Computed values

HSE06 hybrid DFT predicts that hydrogen interstitial (H_i) in a-In-Ga-Zn-O with In:Ga:Zn = 1:3:2 (mean over 4 sites with 2 Zn around the site, Fermi level at the conduction band minimum, against ½H2) (remark: a learned potential made the glass; not checked against measurements) has a ΔE_f for q = -1, considering only hydridic H for q = -1 of 0.90 eV.
r2SCAN-D4//ωB97X-D3(BJ) gives electron-impact dissociative attachment of YBr3 gas forming YBr2 and Br⁻ (remark: not checked against measurements) a thermodynamic energy threshold E_thr at 0 K of 1.39 eV.
transition-state theory on r2SCAN+rVV10 predicts that MoCl5 adsorbed on a full inhibitor layer of benzotriazole (bound by benzotriazole + OH* → C6H4N3* + H2O; 3.6 per nm²), less one molecule per cell, on amorphous Al2O3 with 7.2×10¹⁴ OH/cm² (A = 1.11 nm², P = 10 Pa) (remark: not checked against measurements; one patch of a glass that a learned potential made; the slab has a lower form; with estimated vibrations) has a log10 of the equilibrium site occupancy (fraction of sites) by the intact molecule at 400 °C, neglecting reactions of -3.5.
PBE0-D3(BJ) gives the gas-phase reaction Zr(NMe2)3(OAc) → Zr(NMe2)3 + OAc a d_min(Zr-O) to the leaving ligand in the reactant of 2.256 angstrom, a longest Zr–O distance to the leaving group in the reactant of 2.303 angstrom, a Σ(Wiberg-Mayer bond orders) to the leaving ligand of 0.68, a net Bader charge on the leaving group in the reactant of -0.77 e and a D_e (frozen fragment geometries) of 571 kJ/mol.
B2GP-PLYP-D3(BJ)//ωB97X-D3(BJ) gives the gas-phase dissociative ionization e⁻ + ZrF2(NMe2)2 → ZrF2(NMe2)⁺ + NMe2 + 2 e⁻ (remark: not checked against measurements) a thermodynamic energy threshold E_thr at 0 K of 10.49 eV.
r2SCAN+rVV10 gives a stack of MoSe2, MoSe2 and WSe2 (bottom to top) in AbA CaC BcB stacking (sites lettered from the bottom, anions in capitals, strained to a common lattice) (remark: not checked against measurements) a VB edge position at Γ relative to E_vac on the upper side of -5.170 eV, a layer 1 contribution to the VBM (layers counted from the bottom) of 21 %, a layer 2 contribution to the VBM (layers counted from the bottom) of 55 %, a layer 3 contribution to the VBM (layers counted from the bottom) of 24 %, a conduction band edge E_c at 0.56 of the Γ–K distance from the zone center, relative to the vacuum level on the upper side of -3.928 eV and a contribution of layer 1 from the bottom to the conduction band minimum of 31 %.
CCSD(T)//ωB97X-D3(BJ) gives the CCl2I⁺ + Br + 2e⁻ channel in electron ionization of gaseous CCl2BrI a thermodynamic energy threshold E_thr at 0 K of 10.04 eV.
ωB97M-V/C-PCM//B3LYP-D4 predicts that the aqueous cleavage of the Ge-Ge bond of Ge(GeH3)(OH)2-GeH3 (a cluster model of germanium) by HCl (3 further explicit waters, etchant at 1 mol/L, its parts already together, direct path with no adduct) (remark: this method missed its lab check) has a relative Gibbs energy of the pre-reactive complex (25 °C, separated reactants as zero) of 1.8 kJ/mol, a Gibbs free energy change from the isolated reactants to the first transition state, where the germanium–chlorine bond forms and the germanium–germanium bond breaks, at 25 °C of 126.6 kJ/mol, a free energy at 25 °C of the bond-cleaved intermediate with a new group on the centre, relative to the isolated reactants of 125.9 kJ/mol and a Gibbs free energy of the product complex relative to the separated reactants at 25 °C of -14.5 kJ/mol.
RPBE on r2SCAN+rVV10 geometries predicts that Li adatom on free-standing graphene with a tetravacancy (one C and its three nearest neighbours removed) (remark: not checked against measurements; leaving the opening costs more) has a penetration barrier through the sheet from the landing site of 0.13 eV.
optB88-vdW//rev-vdW-DF2 gives the Al(C2H5)3Br* → Al(C2H5)2Br* + C2H5* step on the Al-terminated (110) facet of γ-TiAl (remark: this method puts whole depositions too far uphill) a ΔE of reaction with adsorbates at infinite separation of -0.35 eV.
PBEsol on r2SCAN+rVV10 geometries predicts that perovskite-type CaTiO3 in which zirconium replaces 2 of the titanium atoms in 8 formula units (stress-free P21 structure, one SQS configuration, axes of the pseudocubic cell with a ≤ b ≤ c) (remark: this method missed its lab check; functionals give different space groups) has an ε_∞ along a of 5.75, an optical dielectric constant along the b axis of 5.68 and a high-frequency dielectric constant along c of 5.54.
r2SCAN meta-GGA predicts that W on Ti's site at the stacking fault on (001) in TiSi2 in Fddd (with a shift of 1/4[110], axes b < a < c) has a Bader charge on W at the site closest to the fault plane of 0.14 e, a nearest-neighbor distance of W on the site nearest the fault plane of 2.558 angstrom, a Bader charge of W far from the fault of 0.14 e, a d_NN(W) far from the fault of 2.557 angstrom and a relaxation volume Ω_rel in the bulk-like region distant from the fault of -3.1 Å3.
ωB97M-V//ωB97X-D3(BJ) gives the gas-phase dissociative ionization e⁻ + GeF4(SMe2) → GeF3(SMe2)⁺ + F + 2 e⁻ (remark: not checked against measurements) a thermodynamic energy threshold E_thr at 0 K of 11.81 eV.
r2SCAN+rVV10 gives butylamine adsorbed on clean (110) facet of Mo (lateral cell area: 1.12 nm²) a shortest N–Mo distance between the molecule and the surface (N in the molecule, Mo in the surface) of 2.30 angstrom and a Bader charge of the adsorbate of -0.02 e.
HSE06 hybrid DFT gives substitutional aluminum (Al_Ga) with additional fluorine near the a-Al2O3/a-InGaZnO4 heterointerface (2.2 Å deep in a-InGaZnO4, measured from interface 1) (remark: one site in one model; a metastable level; this method missed its lab check) a (+1/0) charge transition level above the a-InGaZnO4 VBM of 1.45 eV.
scalar-relativistic MP2 gives the potassium–manganese neutral-atom pair in isolation (collision: head-on, energy: CM frame, electronic state: lowest found) (remark: not checked against measurements) a minimum interatomic separation R_min in a collision at 3000 eV of 0.3261 angstrom.
r2SCAN with HSE06 band edges gives the phosphorus interstitial in cubic Y2O3 (remark: a lower state may be missing; an unsure finite-size correction; the host's gap may be too narrow) a (5+/3+) CTL above the VBM of 2.07 eV, a (5+/3+) CTL below the CBM of 3.58 eV, a (3+/+) CTL above the VBM of 3.23 eV and a (3+/+) CTL below the CBM of 2.42 eV.
transition-state theory on ωB97M-V//r2SCAN+rVV10 with a CCSD(T) cluster correction gives the etch step (*O)3Si(OH) + H2O(g) → (*O)2Si(OH)2 + *OH (H2O breaking the Si-O back bond) on α-cristobalite SiO2(101) with 4.9 single silanols per nm² (1.63 nm² cell) (remark: r2SCAN+rVV10 missed its lab check on barriers) a base-10 logarithm of the forward rate per unoccupied site in s⁻¹, from the gas at 1 Torr, 25 °C of -18.3, a base-10 logarithm of the forward rate per unoccupied site in s⁻¹, from the gas at 1 Torr, 250 °C of -9.8, a base-10 logarithm of the forward rate per unoccupied site in s⁻¹, from the gas at 1 Torr, 600 °C of -5.2, a lg(k/s⁻¹) at 25 °C, reactant already adsorbed of -17.4, a lg(k/s⁻¹) at 250 °C, reactant already adsorbed of -4.7 and a lg(k/s⁻¹) at 600 °C, reactant already adsorbed of 2.1.
HSE06 ΔSCF on r2SCAN geometries gives an O atom (neighbours Zn at 1.97 Å (which has 4 O), Zn at 2.05 Å (4 O), In at 2.09 Å (5 O), Zn at 2.13 Å (4 O); 3.0 Å from the defect) at an O vacancy holding two H (charge 0; as two H on metals; the missing O was bonded to 1 In, 1 Ga and 1 Zn; nearest metals Ga at 1.7 Å, Zn at 1.8 Å, In at 2.7 Å, Zn at 2.8 Å and In at 3.5 Å) in amorphous InGaZnO4 of low density (5.24 g/cm³) (remark: not checked against measurements; a learned potential made the glass) a ΔBE(O 1s) relative to the O mean in the defect-free film of -0.18 eV.
B2GP-PLYP-D3(BJ)//ωB97X-D3(BJ) gives the gas-phase dissociation AlCl(OSiH3) → Al(OSiH3) + Cl (remark: not checked against measurements) an energy required to break the bond at T = 0 K of 2.96 eV.
ωB97M-V//ωB97X-D3(BJ) gives gaseous TiF4(NHMe2) (name: (dimethylamine)tetrafluorotitanium) a N 2p AO contribution to the ionized MO (vertical ionization) of 56 %, a H 1s AO contribution to the ionized MO (vertical ionization) of 17 %, a C 2p AO contribution to the ionized MO (vertical ionization) of 9 %, a F 2p AO contribution to the ionized MO (vertical ionization) of 9 % and a root-mean-square (RMS) radius of the orbital from which the electron is removed in vertical ionization of 1.7 angstrom.
B3LYP-D4/C-PCM predicts that the aqueous cleavage of the Si-N bond of Si(OSiH3)(NH2)2-NHSiH3 (a cluster model of silicon oxynitride) by OH⁻ (3 further explicit waters, etchant at 1 mol/L, associative path) (remark: this method missed its lab check; ωB97M-V's Si-N barriers are far below those from measured etch rates) has a Gibbs free energy increase at 25 °C between the two points that define the ωB97M-V barrier of 60.1 kJ/mol.
rev-vdW-DF2 gives NiSi2(s) formation via Ni(CO)4(g) + 4 SiH3Cl(g) → NiSi2(s) + 2 SiCl2(g) + 4 CO(g) + 6 H2(g) (remark: this method missed its lab check, putting depositions too far uphill) a reaction energy without zero-point or thermal corrections of 4.04 eV, a ΔG_rxn (200 °C, each gas at 1 bar) of -0.56 eV, a ΔG_rxn (300 °C, each gas at 1 bar) of -1.41 eV and a ΔG_rxn (400 °C, each gas at 1 bar) of -2.27 eV.
HSE06 on r2SCAN geometries predicts that a Ga atom (bonded to 5 O at 1.81 to 2.02 Å) in amorphous In-Ga-Zn oxide (In:Ga:Zn = 3:1:1) (defect-free, quenched sample 1) (remark: such values missed their lab check; a learned potential made the glass) has a NQCC C_Q for Ga-71 of 13.4 MHz.
ωB97M-V//ωB97X-D3(BJ) gives gaseous GaH(OiPr) (name: hydrido(isopropoxo)gallium) an E(cation//cation) − E(cation//neutral) of -1.10 eV and an anion relaxation energy (E_relaxed − E_neutral geometry) of -0.56 eV.
r2SCAN meta-GGA gives lanthanum oxide (La2O3) in P-3m1, No. 164 (A-type structure, in shear on (11-20) along [0001], other stresses relaxed) (remark: the indices depend on the axes' setting, which may be turned 180° about c from the usual one) a strain energy at 21% shear strain of 73.4 meV/atom, a strain energy at 24.5% shear strain of 92.1 meV/atom, a strain energy at 28% shear strain of 111.1 meV/atom, a strain energy at 31.5% shear strain of 130.5 meV/atom, a strain energy at 35% shear strain of 150.2 meV/atom and a strain energy at 36.8% shear strain of 159.9 meV/atom.
transition-state theory on HSE06-D3(BJ)//r2SCAN+rVV10 predicts that the reaction N-H* + AlMe2Cl → N-AlMeCl* + CH4 (first ligand exchange) on β-Si3N4(0001) with mixed NH2 (6.0 per nm²) and NH (6.0 per nm²) termination (1.50 nm² slab cell) (remark: r2SCAN+rVV10 missed its lab check on barriers) has a log10 of the rate in s⁻¹ per unoccupied site for gas-phase reactant at 1 Torr crossing the barrier at 400 °C of 2.9, a common logarithm of the rate constant in s⁻¹ for the adsorbed reactant to cross the barrier at 100 °C of -5.1, a common logarithm of the rate constant in s⁻¹ for the adsorbed reactant to cross the barrier at 200 °C of -1.3, a common logarithm of the rate constant in s⁻¹ for the adsorbed reactant to cross the barrier at 300 °C of 1.2 and a common logarithm of the rate constant in s⁻¹ for the adsorbed reactant to cross the barrier at 400 °C of 3.0.
r2SCAN ΔSCF on r2SCAN+rVV10 geometries gives a surface Hf atom (bonded to 6 O, and to O of the adsorbate; 3.2 Å below the adsorbate-free surface's top heavy atom) beside intact adsorbed AlMe2(OiPr) on a-HfO2 with OH coverage of 6.7 nm⁻² (at a coverage of 0.84/nm²) (remark: its lab check passed, but had no case like this; one small patch, and a learned potential made the glass; its calibration, in a metal, may not carry over; less sure for a transition metal in a compound) an E_B(Hf 4f7/2) (adsorbate-free surface E_vac = 0, calibrated to one experimental line) of 20.86 eV.
transition-state theory on optB88-vdW//r2SCAN+rVV10 gives bis(ethylcyclopentadienyl)ruthenium adsorbed on a full inhibitor layer of 1-octanethiol (bound by OctSH → C8H17S* + ½ H2; 6.1 per nm²) on bare Cu(111) (1.48 nm² cell, gas at 10 Pa) (remark: not checked against measurements; with estimated vibrations) a log10 of the equilibrium site occupancy (fraction of sites) by the intact molecule at 250 °C, neglecting reactions of -8.9.
r2SCAN + T-matrix and Boltzmann transport gives the iron interstitial in cassiterite (SnO2) (charge state +3, 5 unpaired electrons, free-carrier scattering neglected, defect concentration 1 × 10²⁰ cm⁻³, directionally averaged) (remark: this method missed its lab check on dopants that give free carriers; the defect's scattering is probably a little low; leaves out scattering by the defect's spin or reorientation) a k_L (T = 300 K, boundary scattering length 20 nm) of 8.44 W m-1 K-1, a k_L (T = 300 K, boundary scattering length 100 nm) of 13.4 W m-1 K-1 and a k_L (T = 300 K, boundary scattering length 1000 nm) of 19.7 W m-1 K-1.
LAK on r2SCAN geometries gives an O atom (bonded to 2 In, 1 Ga and 1 Zn; 3.09 Å from the defect) at an O vacancy (charge 0; the missing O was bonded to 1 In and 2 Ga; nearest metals Ga at 1.5 Å, In at 1.7 Å, Ga at 2.9 Å, In at 3.0 Å and Zn at 3.2 Å) in amorphous mixed oxide of indium, gallium and zinc in the atomic proportions 4:2:3 (remark: such values missed their lab check; a learned potential made the glass; the sign means little, as η is near 1) a C_Q (e²qQ/h) of ¹⁷O of 2.91 MHz.
RPA+rSE@PBEsol//r2SCAN+rVV10 predicts that the HCl adsorption complex on an isolated two-dimensional WS2 single layer (0.72 intact molecules per nm²) (remark: not checked against measurements) has an energy of adsorption, negative when adsorption is favorable of -0.14 eV.